Calculated properties

* MgPb2S3 [P-3m1], P substituting for S (next to 3 Mg and 3 Pb), 1 in 12: r2SCAN+rVV10 calculated widest band gap in the vicinity of the Fermi level 0.479 eV, calculated HOMO-LUMO energy gap ΔEHL 0.000 eV